Simulation summary

1. CaIr2P2 (space group P3221): DFT (r2SCAN) shear modulus 55 GPa, Young's modulus 146 GPa
2. Sm2GeO5 (space group Pnma): DFT (r2SCAN) energy of formation -3.1 eV per atom
3. Ge2O3F2 (space group C2/c): hybrid DFT (HSE06) theoretical band gap 3.7 eV
4. antiperovskite Mg3BiN, temperature: 600, bands: hse06, carriers: holes, doping: 19: perturbation theory (r2SCAN) electronic permittivity, as AMSET was given it 11.9
5. AlSiCN (space group Pmn21), temperature: 300: Boltzmann equation in r2SCAN mean lattice thermal conductivity at 300 K by the Boltzmann equation in r2SCAN 255.46 W/(m K), lattice thermal conductivity in r2SCAN at 300 K in the worst direction 235 W/(m K), ratio of the best direction's lattice thermal conductivity to the worst's at 300 K by the Boltzmann equation in r2SCAN 1.25, mean width of the phonons, as a share of their frequency, at 300 K by the Boltzmann equation in r2SCAN 0.18 %, share of the lattice thermal conductivity that is tunnelling between modes at 300 K by the Boltzmann equation in r2SCAN 0.05 %
6. RbAg2Au3 (space group P6/mmm), (30-31) surface: DFT (r2SCAN) work function 3.6 eV
7. AgCuInGaTe4 (space group I-4): r2SCAN+rVV10 bulk modulus 51 GPa
8. NaZnSnSb (space group P212121), temperature: 300: derived from AMSET without the carriers' screening of phonons (r2SCAN's bands fitted to HSE06's, with spin-orbit coupling), and from the phonons' Boltzmann equation (r2SCAN) peak figure of merit with holes at 600 K for the lattice scaled from 300 K 1.05
9. Dy2Ti2O7 (space group Fd-3m): DFT (r2SCAN) density 6.89 g/cm³, energy above competing phases 13 meV/atom [measured: density = 6870 kg/m³, or 6.87 g/cm³]
10. GaBi (space group P4/nmm): r2SCAN+rVV10 shear modulus 13 GPa, Young's modulus 35 GPa
11. Ti5SnTe2 (space group I4/mcm): r2SCAN+rVV10 (remark: the magnetic order is undecided) net moment 0.0 μB per atom
12. AlSbO4 (space group P-421m): QSGW least direct gap by QSGW 3.70 eV
13. ordered Sr0.5Ca0.5NiH3 (space group Fm-3m): DFT (PBEsol) net moment 0.0 μB per atom
14. Ag4HgP12 (space group P21/c): DFT (r2SCAN) density 4.96 g/cm³, energy above competing phases 25 meV/atom, cohesive energy 3.12 eV/atom
15. Bi2Ru2O7 pyrochlore: DFT (r2SCAN) volume 13 Å³ per atom
16. CuO (space group P-1): r2SCAN+U density 6.57 g/cm³ [measured: CuO (C2/c): density = 6.45 g/cm³ (298 K)]